Computed values

Calculations on molybdenum at the coincidence-lattice interface of copper (111) with the tantalum-terminated (0001) face of WC-type TaN (most stable site, solute coverage 1 atom per 0.66 nm², 4:3 coincidence cell, 30° rotation, TaN strained -0.6% and -0.6%) with r²SCAN (remark: an idealized interface, with no sites tried inside the TaN) yield a nearest Cu neighbor distance of the Mo solute of 2.46 Å, a nearest Ta neighbor distance of the Mo solute of 2.52 Å, a Bader partial charge of the Mo impurity atom of 0.20 e, a Hirshfeld magnetic moment on the Mo solute atom of 0.00 Bohr magnetons and a V_Voronoi of the Mo solute of 13.4 Å3.